Calculated properties

1. (11-20) TaWCO surface (P3m1, #156), thickness t = 6.1 Å: PBE (remark: doubtful: the gap is so narrow that the bands may be crossed or inverted) computed minimum direct band gap 0.137 eV